{"compound": "acac/Mo(110)", "system": "1.75 nm² cell, acac: acetylacetonate", "method": "RPBE//rev-vdW-DF2", "remark": "not checked against measurements; a forced packing, past saturation", "adsorbate formation energy, averaged over all adsorbates at 3.4/nm², with respect to CH₄(g), H₂O(g) and H₂(g) [eV]": 5.89, "adsorbate formation energy, averaged over all adsorbates at 4.0/nm², with respect to CH₄(g), H₂O(g) and H₂(g) [eV]": 6.54, "adsorbate formation energy, averaged over all adsorbates at 4.6/nm², with respect to CH₄(g), H₂O(g) and H₂(g) [eV]": 6.94}
{"compound": "reaction Ge(GeH₃)F₂-GeH₃ + OH⁻ (Ge-Ge cleavage, aqueous, Ge cluster model)", "system": "3 further explicit waters, etchant at 1 mol/L, associative path", "method": "PBE0-D3(BJ)/SMD//B3LYP-D4", "remark": "this method missed its lab check", "free energy of the pre-reaction complex with respect to the isolated reactants at 25 °C [kJ mol⁻¹]": 38.1, "ΔG for forming the first intermediate, an adduct, from the separate reactants at 25 °C [kJ mol⁻¹]": -33.1, "ΔG of the second intermediate vs. separated reactants (bond broken, new group bound to the center, 25 °C) [kJ mol⁻¹]": 57.1, "G(TS3, H transfer) − G(isolated reactants) at 25 °C [kJ mol⁻¹]": 63.4, "ΔG(separated reactants → product complex) at 25 °C [kJ mol⁻¹]": -34.5}
{"compound": "free pair of neutral sodium and iodine atoms", "system": "lowest electronic state found", "method": "scalar-relativistic r2SCAN", "ε_HOMO(R = 1.1 Å) [eV]": -5.06, "ε_HOMO(R = 1.2 Å) [eV]": -5.00, "ε_HOMO(R = 1.3 Å) [eV]": -4.96, "ε_HOMO(R = 1.4 Å) [eV]": -4.96, "ε_HOMO(R = 1.5 Å) [eV]": -5.00, "ε_HOMO(R = 1.6 Å) [eV]": -5.10}
{"compound": "In-Ga-Zn oxide (amorphous, 4:2:3 metal atomic ratio)", "system": "In atom (bonded to 5 O at 2.04 to 2.31 Å), defect-free, quenched sample 4", "method": "LAK on r2SCAN geometries", "remark": "such values missed their lab check, which had only other elements; a learned potential made the glass", "quadrupole coupling constant C_Q of ¹¹⁵In [MHz]": -231}
{"compound": "otherwise H-covered Si(001)-2×1", "system": "reaction AsH2* + H* → AsH* + H2(g) (elimination from an adsorbed fragment; the group's H leaves with the other site's H) at neighbouring atoms of two dimers in one row (Si-AsH2 and Si-H), 2.36 nm² cell", "method": "rev-vdW-DF2//r2SCAN+rVV10", "remark": "not checked against measurements; a spin crossing wasn't calculated; its electronic state is in doubt; the saddle may be that of another motion", "activation barrier [eV]": 1.99, "overall barrier height, largest energy difference between any state and a later, higher one, counting desorption [eV]": 2.02}
{"compound": "B_Se defect in a free-standing 1T-PtSe₂ monolayer", "method": "rev-vdW-DF2", "remark": "depends on the cell's size; not checked against measurements", "formation energy when neutral (from α-B and solid Se) [eV]": 2.14}
{"compound": "otherwise H-terminated Ge(001)-(2×1)", "system": "reaction SnH3* → SnH* + H2(g) (elimination from an adsorbed fragment; the group's H leaves with one of its own H atoms) at the two atoms of one dimer (Ge-SnH3 and Ge-H), 2.56 nm² cell", "method": "r2SCAN+rVV10", "remark": "not checked against measurements; a higher saddle may lie on the way; a lower path may exist; the surface rearranged as it relaxed", "activation barrier [eV]": 1.37, "barrier for the back reaction of the adsorbed products [eV]": 0.88}
{"compound": "A-type La₂O₃", "system": "complex formed by an oxygen self-interstitial and an oxygen self-interstitial (Oᵢ–Oᵢ), in its lowest form at each charge", "method": "DD-r2SCAN", "remark": "the pair may not be bound; not checked against measurements", "lowest eigenvalue of the elastic dipole tensor in charge state 0 (positive for lattice expansion) [eV]": 12.8, "intermediate eigenvalue of the elastic dipole tensor in charge state 0 (positive for lattice expansion) [eV]": 13.9, "highest principal component of the elastic dipole tensor, P_max (charge state 0, positive for expansion of the host) [eV]": 22.5}
{"compound": "first transition state in the aqueous cleavage of the Si-C bond of Si(OH)3-CH2SiH3 (a cluster model of SiC or SiCO) by HF2⁻", "system": "3 further explicit waters, etchant at 1 mol/L, associative path; at this point: Si-F forms", "method": "ωB97M-V/SMD//B3LYP-D4", "Si–C(leaving group) Wiberg bond index": 0.76, "central Si atomic charge (IAO) [e]": 1.81, "leaving-carbon IAO charge [e]": -1.12, "WBI of the forming Si–F bond": 0.20}
{"compound": "glassy InGaZnO₄", "system": "In atom (with a share of the trapped electrons; neighbours O at 2.10, 2.30 and 2.34 Å; nearest metal In at 2.82 Å; 2.56 Å from the defect) at interstitial H (charge -1; as a hydroxyl; nearest metals In at 2.5 Å, In at 2.5 Å, In at 2.6 Å, Zn at 2.9 Å and Ga at 3.1 Å)", "method": "LAK on r2SCAN geometries", "remark": "such values missed their lab check, which had only other elements; a learned potential made the glass; metals trap two of the electrons, and in HSE06 such forms are almost never as stable as charge +1; includes a lasting rearrangement of the glass", "quadrupole coupling constant C_Q of ¹¹⁵In [MHz]": -410, "asymmetry parameter of the nuclear quadrupole interaction": 0.16}
{"compound": "amorphous In-Zn oxide (In:Zn = 1:3)", "system": "O atom (of those within 4 Å) whose 1s level changes most at an O vacancy (charge 0)", "method": "LAK with a full core hole on r2SCAN geometries", "remark": "such values missed their lab check; a learned potential made the glass; most sites may ionize in a larger cell; some sites aren't minima in HSE06; some sites include a lasting rearrangement of the glass", "mean shift of the O K-edge absorption onset for the 3 sites coordinated by 3 In and 1 Zn, relative to the same atom in the defect-free structure [eV]": -0.48, "mean shift of the O K-edge absorption onset for the 8 sites coordinated by 1 In and 3 Zn, relative to the same atom in the defect-free structure [eV]": -0.32, "shift of the onset of the O K-edge absorption (relative to the same atom without the defect, mean over the 3 sites where it's bonded to 4 Zn) [eV]": -0.11, "O K-edge absorption centroid shift relative to the same atom without the defect, averaged over 16 sites [eV]": -0.02, "shift of the intensity-weighted mean energy of the oxygen K-edge absorption from the same atom's defect-free value, minimum over 16 sites [eV]": -0.34, "defect-induced shift of the O K-edge XAS centroid for the same atom (highest of 16 sites) [eV]": 0.15}
{"compound": "the reaction Cu(hfac)2* → Cu(CF3C(O)CC(CF3)O)(hfac)* + H* on Al-terminated θ-CuAl2(001) precovered with 21.9 Cu per nm²", "system": "1.83 nm² cell, hfac: hexafluoroacetylacetonate", "method": "harmonic transition-state theory on optB88-vdW//rev-vdW-DF2", "remark": "the same calculation in rev-vdW-DF2 missed its lab check on clean surfaces' barriers; the surface itself rearranges; counts from the reactant's rearranged layer; the layer is metastable; may be too fast, as any rise to the separated fragments isn't counted", "reactive sticking coefficient at 300 °C (log10)": 0.0}